First-principles data

Formula, Space group, System, Theory, Result
K4CdP2, R-3m, -0.8% uniaxial strain along [11-20], DFT-LDA, calculated smallest direct gap 0.801 eV
VSnSe4, P2/m, -, PBE+D3(BJ), volume 22.4 Å³/atom
hexagonal Li3P, -, -0.5% biaxial strain parallel to (11-20), GGA-PBEsol, "energy relative to the unstrained cell 0.247 meV/atom; mean in-plane stress, positive in tension -0.530 GPa"
A-type Y2O3, -, at p = 2.5 GPa, PBE+SOC, electron effective mass 0.80 m_e